DFT results

Within PBEsol, a sheet of BiSb3Te6 is found to have an ionization energy of 5.18 eV.

A 2D form of As₂GeSTe₃ was studied in LDA (remark: doubtful), where its ionization energy equals 4.64 eV.